1. gaseous CH2NHMe, name: methylaminomethyl radical: ωB97M-V//ωB97X-D3(BJ) adiabatic IE 5.81 eV
2. gaseous Ga(NHMe)3, name: tris(methylamido)gallium: ωB97M-V//ωB97X-D3(BJ) (remark: not checked against measurements) adiabatic IE 7.89 eV